{"formula": "orthorhombic Ba3SrSn4O12", "sg": "Pmm2", "case": "uniaxial [100] strain of +1.2%", "xc": "GGA-PBEsol", "volume [Å³ per atom]": 14}
{"formula": "cubic RbSnBr3", "sg": "Pm-3m", "case": "-0.5% (111) biaxial strain", "xc": "PBE+D3(BJ)+SOC", "remark": "doubtful: the gap is so narrow that the bands may be inverted", "mean electron mass [electron masses]": 0.06}
{"formula": "tetragonal SrPbO2", "sg": "P4/mmm", "xc": "GGA-PBE", "elastic Debye temperature [K]": 321.1}
{"formula": "tetragonal CdZn2As2", "sg": "P-42m", "case": "constrained to the CdZn2P2 lattice", "xc": "GGA-PBEsol", "remark": "doubtful", "density of states within about 0.2 eV of the Fermi level [states/eV per atom]": 0.125}